Calculated properties

- S<sub>2</sub>Se<sub>3</sub>TeZn<sub>6</sub> (P1, No. 1): hybrid DFT (HSE06) (remark: doubtful: it includes the strain energy of another functional's geometry) E<sub>mix</sub> (ref. Zn<sub>3</sub>SSe<sub>2</sub> and Zn<sub>3</sub>STe<sub>2</sub>, both Cc) 8.601 meV atom⁻¹